## CrCd3 (space group Pm-3m)
DFT-PBEsol results
remark: not the ground state
mean atomic volume: 18.9 Å^3/atom

## Fe4 Ni1 Pt3 (space group Pmmm)
DFT-HSE06 results
mean atomic volume: 13.7 Å^3/atom